First-principles data

| crystal | symmetry | theory | result |
|---|---|---|---|
| O3SbY | R3m | MACE-MPA-0 (machine-learned potential) | cell volume per atom 18.4 Å3/atom |
| LiHfRhSi | F-43m | PBEsol | Poisson's ratio (Hill) 0.289; polycrystalline P-wave velocity 5.373 km/s; transverse sound velocity vt of the polycrystalline aggregate 2.926 km/s; θD^el 401.1 K |
| molybdenum aluminum antimonide (Mo2AlSb3) | P-4m2 | optB88-vdW | formation energy 0.10 eV/atom |
| ScGa4N5 | I-4m2 | LDA | orientationally averaged effective hole mass (harmonic average) 0.729 m0 |
| LaPd4Zn | Cmmm | r²SCAN | calculated bandgap energy 0.00 eV |
| CaCuAl | P-62m | PET-OMat-S (machine-learned potential) | B0 55 GPa |
| calcium cadmium oxide (CaCdO2) | R-3m | vdW-DF-cx | formation energy -2.30 eV/atom |
| Au2NaRbSSe | Amm2 | PBEsol | highest zone-center phonon frequency of the computed cell 341.5 1/cm |